DFT results

Crystal  Symmetry  Functional  Result
LaMgAg  P$\bar{6}$m2  r²SCAN  mean atoms-in-molecules (AIM) charge on La 1.00 e; mean atoms-in-molecules (AIM) charge on Mg 0.84 e; mean atoms-in-molecules (AIM) charge on Ag -1.84 e
Sc$_{5}$Zr$_{3}$  Cmmm  r²SCAN  bare Drude plasma energy 2.48 eV; lowest of the three principal unscreened plasma energies 2.13 eV; lowest plasmon frequency 6.75 eV; plasmonic quality factor −ε$_{1}$/ε$_{2}$ at 633 nm 0.25; fraction of incident sunlight absorbed by an opaque specimen 39 %; luminous transmittance of a 10 nm thick film 28 %
Ca$_{3}$Y$_{3}$MnS$_{8}$  R$\bar{3}$m  HSE  calculated band gap 0.00 eV
Sn$_{2}$P$_{2}$S$_{6}$  C2/m  r²SCAN+rVV10  dE_g/dP -336 meV/GPa; calculated change in band gap per unit volumetric strain 5.20 eV; calculated slope of the minimum direct gap vs. ln(V/V$_{0}$) 5.08 eV; bulk modulus 15.5 GPa
C$_{19}$H$_{13}$N$_{5}$O$_{2}$  Cc  r²SCAN+rVV10  conduction-band effective mass 33.00 m0
Sc2Mn3Ru  P63/mmc  r²SCAN  interband ε$_{2}$ at 0.5 eV 63; interband ε$_{2}$ at 0.75 eV 57; interband ε$_{2}$ at 1 eV 41; interband ε$_{2}$ at 1.25 eV 37; interband ε$_{2}$ at 1.5 eV 31; interband ε$_{2}$ at 2 eV 23
SrMnC  P4/nmm  r²SCAN with spin–orbit coupling  MAE density 1.35 MJ/m³; anisotropy energy E$_{ani}$ 0.46 meV per magnetic atom
C$_{8}$H$_{14}$O$_{4}$  P2$_{1}$/c  r²SCAN+rVV10  electron DOS mass m$_{de}$ 8.9 m0; electron effective density of states (Nc) at 300 K 6.7e+20 cm^-3; CB1–CB2 separation 0.00 eV; m$_{h}$* 3.6 m0; valence band DOS mass 14 m0; effective density of states in the valence band at 300 K 1.3e+21 cm^-3
NdOs4Sb12  Im-3  r²SCAN  plasma frequency 1.96 eV; Fermi velocity v$_{F}$ (rms) 2.41 ×10⁵ m/s; ρ·λ 35.9 ×10⁻¹⁶ Ω m²
Ba$_{6}$ThO$_{8}$  Fm$\bar{3}$m  r²SCAN  Th–O nearest-neighbor distance 2.34 Å; Ba–O nearest-neighbor distance 2.75 Å
YTi$_{2}$Si$_{2}$  I4/mmm  r²SCAN  formation energy per atom -0.77 eV per atom
ordered Ba$_{0.5}$Sr$_{0.5}$PdAs$_{2}$  Amm2  r²SCAN  stiffness coefficient c$_{44}$ 38.3 GPa; stiffness coefficient c$_{55}$ 19.7 GPa; stiffness coefficient c$_{66}$ 21.3 GPa
Tl$_{2}$TcI$_{4}$Br$_{2}$  C2/m  r²SCAN+rVV10  mass density 6.32 g/cm3
Cs2(OH)I  P21/m  r²SCAN+rVV10  average volume per atom 33.4 Å³/atom
Rh5Te8  P-3m1  r²SCAN  stiffness coefficient c$_{11}$ 125 GPa; stiffness coefficient c$_{12}$ 64.6 GPa; stiffness coefficient c$_{13}$ 44.1 GPa; stiffness coefficient c$_{33}$ 87.0 GPa; stiffness coefficient c$_{44}$ 33.8 GPa; stiffness coefficient c$_{14}$ 6.5 GPa
La$_{2}$MnRh$_{3}$Sn$_{4}$  P$\bar{4}$m2  r²SCAN  average volume per atom 22.3 Å³/atom